Computed values

Q: What does HSE give for monoclinic Ga2Au2Se3Te in C2, No. 5?
A: The calculated band gap is 0.97 eV.

Q: What does SevenNet-0 (machine-learned potential) give for Ba4SrTe5 in R-3m (+3.6% uniaxial strain along [0001])?
A: The energy relative to the unstrained cell is 4.114 meV/atom and the uniaxial stress, positive in tension is 0.936 GPa.

Task: estimate the SevenNet-0 (machine-learned potential) result for rhombohedral ordered CrTe1.25Se0.75 in R3, No. 146.
Answer: volume 22.2 Å³ per atom

Task: estimate the TM result for tetragonal magnesium gallium selenide (MgGa2Se4) in P-42m, No. 111.
Answer: mean electron mass 0.18 electron masses

Q: What does HISS give for trigonal HgCd5S4Se2 in P-3m1, No. 164 (remark: doubtful)?
A: The calculated band gap is 0.57 eV.

Task: estimate the r2SCAN+D3(BJ) result for monoclinic Al4TeSe2S in Pm, No. 6.
Answer: mean distance from Al to its 4 nearest neighbours 2.493 Å

Q: What does SG4 give for monoclinic Tl2LaAcSeS3 in Pm, No. 6?
A: The highest zone-centre vibration of the computed cell is 234.1 cm⁻¹ and the energy of mixing from AcLaTl2Se4 and AcLaTl2S4 in the P2/m structure is -1.256 meV/atom.

Q: What does EAM (force field) give for tetragonal AlCoTi in I4mm, No. 107 (under uniaxial strain of -1.5% in the [001] direction) (remark: doubtful: it relaxed to a cell whose proportions differ from the given one's by over 8%)?
A: The volume is 15.0 Å³ per atom.

Task: estimate the HSEsol result for tetragonal V2TaHf3 in P4mm, No. 99.
Answer: density of states within about 0.4 eV of the Fermi level 0.877 states/eV per atom and energy of mixing from Ta2V and Hf2V in the P4/nmm structure 59.33 meV/atom

Task: estimate the PBE0+SOC result for orthorhombic CuCsSe in Cmcm, No. 63 (under uniaxial strain of +1.2% in the [100] direction).
Answer: volume 38.0 Å³ per atom

Q: What does PET-MAD-S 1.6+D3(BJ) (machine-learned potential) give for Bi2STeBr2 in P3m1?
A: The shear modulus (Hill average) is 12.57 GPa, the Young's modulus (Hill average) is 31.64 GPa, the elastic constant C11 is 51.21 GPa, the elastic constant C12 is 18.87 GPa, the elastic constant C13 is 11.37 GPa and the elastic constant C33 is 25.43 GPa.

Q: What does SevenNet-l3i5 (machine-learned potential) give for Sr2NiCuAs2 in P-6m2?
A: The volume is 22.2 Å³ per atom.

Task: estimate the GGA-PBEsol result for monoclinic gadolinium tantalate (GdTaO4) in P2/c, No. 13 (under biaxial strain of +2% in the (001) plane, other dimensions fixed).
Answer: lowest optical phonon at the zone centre (negative if imaginary) 92.43 cm⁻¹

Task: estimate the r2SCAN+SOC result for Ni3Pb in Pm-3m (on the lattice of Pt3Pb).
Answer: density of states within about 0.2 eV of the Fermi level 0.686 states/eV per atom, largest spin moment on one atom 0.648 μB and largest orbital moment on one atom, in size 0.073 μB

Task: estimate the GGA-PBEsol result for tetragonal RuCrZrTa in P4mm, No. 99.
Answer: density of states within about 0.2 eV of the Fermi level 0.713 states/eV per atom, mean Fermi velocity 3.929 10⁵ m/s, spin polarisation near the Fermi level -8.49 %, shear modulus (Hill average) 86.82 GPa, Young's modulus (Hill average) 228.7 GPa and elastic constant C11 367.8 GPa

Q: What does r²SCAN give for rhombohedral magnesium cyanamide (MgCN2) in R-3m, No. 166 (under biaxial strain of -1% in the (0001) plane)?
A: The calculated smallest direct gap is 5.289 eV.

Task: estimate the PET-OMAD-S (machine-learned potential) result for rhombohedral AlGaB2N4 in R3m, No. 160.
Answer: bulk modulus 249 GPa

Task: estimate the SevenNet-0 (machine-learned potential) result for hexagonal CdZr4SiC2 in P-6m2, No. 187.
Answer: bulk modulus 130 GPa

Q: What does AM05 give for rhombohedral Al3AgZr2 in R-3m, No. 166?
A: The volume is 17.5 Å³ per atom.

Task: estimate the EAM (force field) result for tetragonal CuWTi2 in P4/mmm, No. 123 (remark: doubtful: it relaxed to a cell whose proportions differ from the given one's by over 8%).
Answer: elastic constant C44 93.43 GPa, Poisson's ratio (Hill average) 0.319, longitudinal speed of sound in a polycrystal 5.238 km/s, transverse speed of sound in a polycrystal 2.703 km/s and elastic Debye temperature 358.7 K

Task: estimate the r²SCAN result for Li2BaMg2Si2 in R-3m.
Answer: calculated band gap 0.00 eV

Q: What does GGA-PBEsol give for rhombohedral BeCd4Te5 in R3m, No. 160 (remark: without LO-TO splitting)?
A: The top optical phonon is 461 cm⁻¹.

Task: estimate the GGA-PBEsol result for WMoCrC3 in P-6.
Answer: density of states within about 0.2 eV of the Fermi level 0.234 states/eV per atom, shear modulus (Hill average) 261.8 GPa, Young's modulus (Hill average) 636.8 GPa, elastic constant C11 655.6 GPa, elastic constant C12 224.2 GPa and elastic constant C13 181.2 GPa

Task: estimate the r²SCAN result for Cr2Ir in Cmcm (+1.12% shear strain between [100] and [010]).
Answer: density of states within about 0.2 eV of the Fermi level 1.030 states/eV per atom, energy relative to the unstrained cell 0.690 meV/atom and shear stress 1.592 GPa